Computed values

WC predicts that HfNb2Cu (P4/mmm) has a formation energy of 0.11 eV per atom.